Simulation summary

## indium tantalum nitride (InTaN) (No. 25)
r2SCAN meta-GGA results
total magnetic moment per atom: 0.00 μ_B/atom

## Y-Mg-Fe-Co compound YMgFeCo<sub>3</sub> (No. 160)
r2SCAN meta-GGA results
shear elastic modulus: 45 GPa
elastic modulus (E): 120 GPa